Calculations on a neutral As vacancy defect (site 5 of 5) in Ga7P2As5 (Cm) (28-atom host supercell, chemical potentials taken from the elemental phases) with rMS-RPBEl (remark: doubtful: it includes the strain energy of another functional's geometry) yield a formation energy of 3.23 eV. Calculations on a neutral Ga vacancy (site 1 of 7) in Ga7BAs4Sb4 (P1) (32-atom cell, from the pure elements) with r2SCAN (remark: doubtful) yield a formation energy of 1.93 eV. With PBEsol, we obtain for a neutral Si vacancy in Y4SiSe3 (I4/mmm) (32-atom cell, from the pure elements) a formation energy of 2.45 eV. With LDA, we obtain for neutral Li in an interstitial position in SrHfP2 (R3m) (28-atom host supercell, chemical potentials taken from the elemental phases) (remark: doubtful: it includes the strain energy of another functional's geometry) a formation energy of -0.88 eV. With HSE06, we obtain for a neutral Ba interstitial in BaZn2Bi2 (I4/mmm) (25-atom host supercell, chemical potentials taken from the elemental phases) (remark: doubtful: it includes the strain energy of another functional's geometry) a formation energy of 2.16 eV. With r2SCAN, we obtain for a neutral Ni vacancy defect (site 4 of 7) in V2Ni13 (P-1) (30-atom supercell, Ni-rich conditions) a formation energy of 1.59 eV. With r2SCAN+SOC, we obtain for a neutral Si antisite on the Ge site (site 4 of 4) in GeSiC (P1) (48-atom host supercell, chemical potentials taken from the elemental phases) (remark: doubtful: it includes the strain energy of another functional's geometry) a formation energy of -0.57 eV. Calculations on a neutral O vacancy defect in Hf4O (Pm-3m) (40-atom supercell, Hf-rich conditions) with PBEsol yield a formation energy of 0.34 eV.